formula; system; theory; remark; result
β-Si3N4(0001) with 6.0 NH2 and 6.0 NH per nm²; "reaction Al-N-H* + AlMe3 → Al-N-AlMe2* + CH4 (next cycle's ligand exchange; following N-H* + AlMe3 → N-AlMe2* + CH4 and then N-AlMe2* + NH3 → N-AlMe(NH2)* + CH4 and then N-AlMe(NH2)* + NH3 → N-Al(NH2)2* + CH4; the grafted Al is bonded to one N and two NH2 of the surface), 1.50 nm² cell"; rev-vdW-DF2//r2SCAN+rVV10; "r2SCAN+rVV10 missed its lab check on barriers; other bonds change too"; "barrier height ΔE‡ referenced to the adsorbed reactant state 1.07 eV; TS energy relative to isolated reactants -0.55 eV; reverse barrier from the adsorbed products 1.76 eV"
LiF(100); ligand transfer F* + AlCl2(CH3) → Cl* + AlFCl(CH3), which hands Cl to a top Li atom (originally bonded to 5 F), 1.18 nm² slab cell; RPBE//r2SCAN+rVV10; "r2SCAN+rVV10 missed its lab check on barriers; a higher saddle may lie on the way; a lower path may exist"; "intrinsic barrier from the adsorbed state 1.05 eV; transition state energy with respect to the separated reactants 0.32 eV; reverse barrier from the adsorbed products 0.77 eV; overall activation energy with desorption included, taken as the largest climb from any state to a later one 1.05 eV"